First-principles data

crystal	space group	theory	remark	formation energy referenced to the P63/mmc phases of LaF₃ and LaH₃ [meV atom⁻¹]
La4H3F9	Cm	DFT (PBEsol)	doubtful: the cell and its end members may not have kept one structure	27.66